Calculated properties

Within r²SCAN+rVV10, a cadmium self-interstitial in Cd7ZnTe8 [F-43m, cubic] is found to have a single-atom cadmium binding energy in the host of -1.81 eV, a ΔV_rel(Cd_i) of 21.6 Å^3 and a change in total magnetic moment of the cell on adding one Cd atom of 0.00 μB.
The cadmium interstitial in GeSi3 [P-4m2, tetragonal] was studied in r²SCAN, where its single-atom cadmium binding energy in the host equals -3.73 eV, its ΔV_rel(Cd_i) equals 19.1 Å^3 and its change in total magnetic moment of the cell on adding one Cd atom equals 0.00 μB.